| crystal | case | theory | remark | log10 of the uptake rate ratio of W(110) to Si3N4 at 250 °C | log10 of the uptake rate ratio of W(110) to Si3N4 at 350 °C |
|---|---|---|---|---|---|
| clean W(110) vs. a-Si3N4 bearing 4.3 NH2/nm² and 4.3 NH/nm² | initial uptake of tetrakis(dimethylamido)hafnium after the inhibitor benzotriazole (100 Pa; a layer with a one-molecule gap in each cell wherever it stays), 10 Pa precursor partial pressure | transition-state theory on optB88-vdW//r2SCAN+rVV10 (no better than guessing on published processes) | r2SCAN+rVV10 missed its lab check on sticking probabilities; first steps on ideal surfaces, not a film's selectivity; one patch of a glass that a learned potential made; the slab has a lower form; this approach missed its lab check on selectivity; uptake on Si3N4 may be too low; uptake on W(110) may be too high | 14.6 | 13.8 |